Computed values

Fe2PtPd (Pmmm); DFT-PBE; density of states within about 0.2 eV of the Fermi level: 0.629 states/eV per atom; mean Fermi velocity: 4.528 10⁵ m/s; spin polarisation near the Fermi level: -45.88 %; largest spin moment on one atom: 2.859 μB